r2SCAN with spin–orbit coupling run on ZnK2GeBr6 in R3 finished: valence spin splitting = 14 meV, conduction spin splitting = 0.00 meV
r2SCAN with spin–orbit coupling run on In2Zn2S5 in P6_3mc finished: valence spin splitting = 0.00 meV, conduction spin splitting = 0.00 meV, conduction spin splitting coefficient α = 0.07 eV Å
r2SCAN with spin–orbit coupling run on Pd2RbS3 in R-3m finished: valence spin splitting = 0.00 meV, valence spin splitting coefficient α = 0.00 eV Å, conduction spin splitting = 0.00 meV, conduction spin splitting coefficient α = 0.00 eV Å
r2SCAN with spin–orbit coupling run on C13H15AlN2 in P-1 finished: valence spin splitting = 0.00 meV, valence spin splitting coefficient α = 0.00 eV Å, conduction spin splitting = 0.00 meV, conduction spin splitting coefficient α = 0.00 eV Å